HSE06 predicts that triclinic SnTi2Si3C6 (P1, No. 1) has a formation energy of 0.4 eV per atom.
HSE06 predicts that tetragonal Ru5Nb3Ti2 (P4/mmm, No. 123) (+4.5% shear strain between [001] and [110]) has a computed band gap of 0.0 eV.
DD-r2SCANH predicts that cubic Mg6GeO8 (Fm-3m, No. 225) has a computed band gap of 8.0 eV.
PBEsol gives trigonal Zn2BePbSe4 (P3m1, No. 156) (remark: doubtful: the gap is so narrow that the bands may be inverted) a hole mass (harmonic mean over directions) of 0.417 m_e.
r2SCAN predicts that tetragonal Rh5Co3 (P4/mmm, No. 123) (remark: doubtful) has a formation energy of 0.0 eV per atom.
r2SCAN gives orthorhombic AgSbSe (Pnma, No. 62) (+1.6% uniaxial strain along [001]) an energy relative to the unstrained cell of 0.588 meV/atom and a uniaxial stress, positive in tension of 0.411 GPa.
HSEsol predicts that monoclinic ReVSe4 (Cm, No. 8) (at 4 GPa) (remark: doubtful: differences from other cells or methods may come from unequal k-meshes, smearings or other settings) has a density of states within about 0.2 eV of the Fermi level of 0.226 states/eV per atom.
N12 gives triclinic SnPbTe2 (P-1, No. 2) (P-1 order) (remark: doubtful: it includes the strain energy of another functional's geometry) a formation energy of -0.3 eV per atom.